Calculated properties

NNi2Si2Sr [I4/mmm], +3% uniaxial strain along [100], other dimensions held / HSE06 / lowest zone-center optical phonon frequency (negative if imaginary) 132.2 cm^-1
Al3As2Bi5In4 [R3m] / PET-OMat-S (machine-learned potential) / lowest zone-center optical phonon frequency (negative if imaginary) 16.25 cm^-1
AsIn3S3 [Cm], +3% uniaxial strain along [001] / GGA-PBEsol / lowest zone-center optical phonon frequency (negative if imaginary) 27.15 cm^-1
TiRu2 intermetallic [Fd-3m], on the lattice of TiCo2 / r²SCAN / lowest zone-center optical phonon frequency (negative if imaginary) -139.9 cm^-1
BaAuSn intermetallic [P6_3/mmc] / PET-MAD-S 1.6 (machine-learned potential) / lowest zone-center optical phonon frequency (negative if imaginary) 44.15 cm^-1
CaRu2Ge2 (calcium ruthenium germanide) [I4/mmm] / MACE-MPA-0 (machine-learned potential) / lowest zone-center optical phonon frequency (negative if imaginary) 106.5 cm^-1
In3AlN4 (indium aluminum nitride) [R3m] / r²SCAN / lowest zone-center optical phonon frequency (negative if imaginary) 64.74 cm^-1 / direction-averaged lattice contribution to the thermal conductivity at 300 K 49.37 W/(m K) / κ_lat ⊥ c at 300 K 55.61 W/(m K) / isotopically pure lattice thermal conductivity κ_pure at 300 K, averaged over x, y and z 49.72 W/(m K)
TiInSi (titanium indium silicide) [Cmcm] / GGA-PBEsol / lowest zone-center optical phonon frequency (negative if imaginary) 51.32 cm^-1 / e-ph coupling constant 0.392 / electron mean free path at 300 K 7.787 nm
η-Ti3N2 [R-3m] / r²SCAN / lowest zone-center optical phonon frequency (negative if imaginary) 154.4 cm^-1
Mg3Hf3NiPd5 intermetallic [Cmm2], at 4 GPa / r²SCAN / lowest zone-center optical phonon frequency (negative if imaginary) 65.91 cm^-1
HfSe (hafnium selenide) [I4_1md], on the lattice of HfS / r²SCAN / lowest zone-center optical phonon frequency (negative if imaginary) 128.1 cm^-1
TiN [P-62m] / SevenNet-0 (machine-learned potential) / lowest zone-center optical phonon frequency (negative if imaginary) 85.43 cm^-1
Ag2PbSnCl6 (silver lead tin chloride) [R3] / PET-MAD-S 1.6 (machine-learned potential) / lowest zone-center optical phonon frequency (negative if imaginary) 30.71 cm^-1
ZrTiFeAl3 intermetallic [R3m] / EAM (force field) (remark: doubtful: it relaxed to a cell whose proportions differ from the given one's by over 8%) / lowest zone-center optical phonon frequency (negative if imaginary) 18.89 cm^-1
La4N2Te3 [C2/c], on the lattice of La4N2Se3 / PET-OMAD-S (machine-learned potential) / lowest zone-center optical phonon frequency (negative if imaginary) 44.48 cm^-1
TaNb2MoP4 (tantalum niobium molybdenum phosphide) [P3m1] / PET-OMAD-S (machine-learned potential) / lowest zone-center optical phonon frequency (negative if imaginary) 106.5 cm^-1